Crystal	Symmetry	measured	Method	Result
AgFeMo2O8	P2/c	-	r²SCAN+rVV10	density 5.74 g/cm^3; energy relative to the most stable decomposition products -15 meV atom⁻¹; cohesive energy of the solid 5.39 eV/atom
Sb2SiSe4	R-3m	-	rev-vdW-DF2	density 5.54 g/cm^3; energy relative to the most stable decomposition products 114 meV atom⁻¹
α-SnSe	Pnma	density = 6.179 g/cm³ (273 K), cohesive energy = 619 kJ/mol (heats of formation)	r²SCAN+rVV10	density 6.01 g/cm^3; energy relative to the most stable decomposition products -93 meV atom⁻¹; cohesive energy of the solid 3.54 eV/atom
Ba24W7MoO48	Fm-3m	-	HSE06	density 6.56 g/cm^3; energy relative to the most stable decomposition products 102 meV atom⁻¹
CaGeN2	R-3m	-	r2SCAN	density 5.21 g/cm^3; energy relative to the most stable decomposition products 317 meV atom⁻¹; cohesive energy of the solid 4.38 eV/atom
HfZr2Mn8Al	P3m1	-	r2SCAN	density 7.32 g/cm^3; energy relative to the most stable decomposition products 45 meV atom⁻¹; cohesive energy of the solid 4.09 eV/atom; DOS at the Fermi level 0.65 per eV per atom
Ta2Nb6W	P-1	-	r2SCAN	density 11.48 g/cm^3; energy relative to the most stable decomposition products 22 meV atom⁻¹; cohesive energy of the solid 6.95 eV/atom; DOS at the Fermi level 1.17 per eV per atom
Zr2TiN	P63/mmc	-	r2SCAN	density 6.03 g/cm^3; energy relative to the most stable decomposition products 156 meV atom⁻¹; cohesive energy of the solid 6.13 eV/atom; DOS at the Fermi level 0.66 per eV per atom
Gd3Hg5	Cmcm	-	r2SCAN	density 12.20 g/cm^3; energy relative to the most stable decomposition products 1 meV atom⁻¹; cohesive energy of the solid 2.30 eV/atom; DOS at the Fermi level 0.53 per eV per atom
CaGdZn4	Imm2	-	r2SCAN	density 6.24 g/cm^3; energy relative to the most stable decomposition products 3 meV atom⁻¹; cohesive energy of the solid 2.35 eV/atom; DOS at the Fermi level 0.60 per eV per atom
K2SnS2	P21/c	-	r²SCAN+rVV10	density 2.79 g/cm^3; energy relative to the most stable decomposition products 46 meV atom⁻¹; cohesive energy of the solid 3.38 eV/atom
RbNaCdO2	I-4m2	-	r²SCAN+rVV10	density 4.64 g/cm^3; energy relative to the most stable decomposition products 99 meV atom⁻¹; cohesive energy of the solid 3.05 eV/atom